Computed values

compound  case  functional  remark  result
free-standing (101) slab of polar orthorhombic (Pca21) HfO2 with 7 cation layers  polar axis ∥ c, adsorbate-free  r2SCAN+rVV10  this method missed its lab check; it may have no barrier to the lower form; only metastable  change from the bulk in the spacing between cation layers 1 and 2 (counted from the polarization's positive face) -24.8 %; change from the bulk in the spacing between cation layers 2 and 3 (counted from the polarization's positive face) 11.5 %; change from the bulk in the spacing between cation layers 3 and 4 (counted from the polarization's positive face) -3.0 %; change from the bulk in the spacing between cation layers 4 and 5 (counted from the polarization's positive face) 3.2 %; change from the bulk in the spacing between cation layers 5 and 6 (counted from the polarization's positive face) 6.9 %; change from the bulk in the spacing between cation layers 6 and 7 (counted from the polarization's positive face) -11.8 %
a free-standing (111) film of 4 cation layers cut from cubic P-43m ZrO2  bare, held to its symmetry  r2SCAN+rVV10  this method missed its lab check; keeps its phase only while its symmetry is held  change from the bulk in the spacing between cation layers 1 and 2 (counted from the face with the higher vacuum level) -1.7 %; change from the bulk in the spacing between cation layers 2 and 3 (counted from the face with the higher vacuum level) 0.1 %; change from the bulk in the spacing between cation layers 3 and 4 (counted from the face with the higher vacuum level) -1.8 %
unsupported 6-cation-layer Hf0.5Zr0.5O2 (001) slab cleaved from the tetragonal P42/nmc phase  indexed on a 3.6 × 3.6 × 5.2 Å cell, Hf and Zr in alternate planes, at +1.5% biaxial strain, bare, held to its symmetry  r2SCAN+rVV10  this method missed its lab check; keeps its phase only while its symmetry is held  change from the bulk in the spacing between cation layers 1 and 2 (counted from the surface, mean of both faces) 1.7 %; change from the bulk in the spacing between cation layers 2 and 3 (counted from the surface, mean of both faces) 1.0 %; change from the bulk in the spacing between cation layers 3 and 4 (counted from the surface, mean of both faces) 0.6 %